Pb₃Os₂O₈ [P2/m]; HSE06; calculated VBM–CBM gap: 1.64 eV
LaMg2GaO5 [P1]; r2SCAN; calculated VBM–CBM gap: 4.01 eV
Mn2Au2O5 [C2]; r²SCAN+U (remark: without spin-orbit coupling); calculated VBM–CBM gap: 0.14 eV
Y₂Si [P4/nmm]; r2SCAN; calculated VBM–CBM gap: 0.00 eV
MgSe [Pnma]; HSE06; calculated VBM–CBM gap: 3.28 eV; vs measured: MgSe (zinc blende, F-43m): band gap = 4.05 eV (300 K)
MgFe₈Ga₂TiO₁₆ [I4̄2d]; r²SCAN+U; calculated VBM–CBM gap: 1.25 eV
YPtGe [I4₁md]; r2SCAN; calculated VBM–CBM gap: 0.00 eV
Sn₃As₂ [R3̄m], no spin; r²SCAN+rVV10; calculated VBM–CBM gap: 0.00 eV
CdZn₂S₃ [Cc]; HSE06; calculated VBM–CBM gap: 2.82 eV
Fe₃O₄ [R3̄]; HSE06; calculated VBM–CBM gap: 2.40 eV
MgMo₂O₇ [C2]; HSE06; calculated VBM–CBM gap: 5.19 eV
WCu₃ [P3̄m1]; r2SCAN; calculated VBM–CBM gap: 0.00 eV
Cs₂ZnSb₂Te₅ [Pnma]; HSEsol; calculated VBM–CBM gap: 1.23 eV
AlCrO2 [R-3m]; r2SCAN; calculated VBM–CBM gap: 0.00 eV
Si₄C₄HF [P3m1]; r2SCAN; calculated VBM–CBM gap: 1.89 eV
LaCu₃AlTc₃O₁₂ [R3̄]; HSE06; calculated VBM–CBM gap: 1.71 eV
Re₃HSe₄ [C2/m]; r²SCAN+rVV10; calculated VBM–CBM gap: 1.04 eV
MgPd5P4 [I4/mcm]; r²SCAN+rVV10; calculated VBM–CBM gap: 0.00 eV
CuNi3O4 [I4/mmm]; HSE06; calculated VBM–CBM gap: 2.30 eV
SrSn₂O₅ [Cmmm]; r2SCAN; calculated VBM–CBM gap: 1.48 eV
Hf7SiO16 [P1]; GW (G0W0@r²SCAN); calculated VBM–CBM gap: 6.66 eV
Ni₆Zn₅Al [P2/m]; r2SCAN; calculated VBM–CBM gap: 0.00 eV
BaMnPd6 [Fm-3m]; r2SCAN; calculated VBM–CBM gap: 0.00 eV
BaLa3O3 [P4/nmm]; r2SCAN; calculated VBM–CBM gap: 0.00 eV
V₃CoNi₂Si₃ [Amm2]; PBEsol; calculated VBM–CBM gap: 0.00 eV
Li2Hf2IrPtAlSn [Cc]; HSE06; calculated VBM–CBM gap: 1.77 eV
Zr₃O₅Se [R3̄m]; HSE06; calculated VBM–CBM gap: 2.18 eV
Sc₂Ta₃Ir₅ [Cmcm]; r2SCAN; calculated VBM–CBM gap: 0.00 eV
YMn₂CmO₃Se₂ [C222]; HSE06; calculated VBM–CBM gap: 2.89 eV
Be₂AlO₂N [R3m]; HSE06; calculated VBM–CBM gap: 6.84 eV
LiBa₂Sr₂AlMo₂O₁₂ [I4₁/amd]; HSE06; calculated VBM–CBM gap: 3.32 eV
Mo₂SbO₆ [P4₂/mnm]; r²SCAN+U; calculated VBM–CBM gap: 1.24 eV